Calculated properties

[WC] Al1 Eu1 Mg1 Zn1 (F-43m), at 1.5 GPa: calculated E_gap = 0.00 eV
[WC] LiCuInAlTe4 (I-4) (remark: doubtful: it includes the strain energy of another functional's geometry): enthalpy of mixing ΔH_mix from the I-4 end members Cu2InAlTe4 and Li2InAlTe4 = 9.243 meV atom⁻¹